B8 O1 (C2/m, #12)
functional: r2SCAN shifted to the HSE06 gap
static index of refraction (electronic only): 2.50
ε∞: 6.27
RI at 589 nm: 2.59
optical anisotropy Δn in the long-wavelength limit: 0.021
birefringence at a wavelength of 589 nm: 0.024
Abbe value: 24